First-principles data

compound	case	method	remark	d_avg(OH–cation) for 2-fold coordination at the positive polar surface [Å]	mean q_Bader of OH bound to 2 cations (P+ surface) [e]
substrate-free ZrO2 film with a thickness of 2 cation layers, cut parallel to the (111) plane of the polar Pca21 crystal	Ps along c, 1 × (OH⁻ on the + face, H⁺ on the − face) adsorbed per cell of area 46 Å²	r2SCAN+rVV10	not checked against measurements	2.30	-0.69